We ran PBEsol on intermetallic NbRh5In4 (#123) and found that its volume is 16.1 Å³/atom.
We ran HSE06 on a neutral v_Ni center (site 3 of 4) in intermetallic LaY3Ni8 (#8) (36 atoms per supercell) and found that its density of states within about 0.4 eV of the Fermi level is 0.388 states/eV per atom.
When the (10-10) surface of FeCo5 (P-62m) (14.8 Å film) is calculated with LDA, the density of states within about 0.2 eV of the Fermi level is 1.139 states/eV per atom, the spin polarisation near the Fermi level is -43.45 % and the largest spin moment on one atom is 2.468 μB.
We ran PBEsol on a Zn_Au center (site 3 of 4) in gold gallium antimonide (Au4Ga3Sb3) (#156) (1 of 12 replaced) and found that its substitution energy is 0.62 eV.